{"formula": "MoSi2", "sg": "No. 139", "case": "Cd_i diffusion", "xc": "RPBE on r2SCAN geometries", "remark": "not checked against measurements; a lower, disordered structure isn't counted", "migration energy in the (001) plane [eV]": 1.11, "upper-bound activation energy for migration in three dimensions [eV]": 3.22}
{"formula": "Zn2SnO4", "sg": "P4122", "case": "B on Sn's site", "xc": "DD-RSH-CAM", "remark": "not converged with the cell's size; the carriers may be the host's own; a charge may not be stable; the host's gap may be too wide; this method missed its lab check", "(3+/2+) charge transition level above the VBM [eV]": 1.97, "(3+/2+) charge transition level below the CBM [eV]": 2.81}
{"formula": "gas-phase dissociative electron attachment e⁻ + Ir(iPr-amd)(C2H4) → Ir(C2H4) + iPr-amd⁻", "case": "iPr-amd: N,N'-diisopropylacetamidinato", "xc": "ωB97M-V//ωB97X-D3(BJ)", "remark": "not checked against measurements", "thermochemical threshold at 0 K [eV]": 1.84}
{"formula": "asymmetric 33.6° grain boundary (-2 -13 5)/(-3 -3 2) (Σ33) in fcc Au", "xc": "DFT (r2SCAN)", "areal excess volume [angstrom]": 0.38}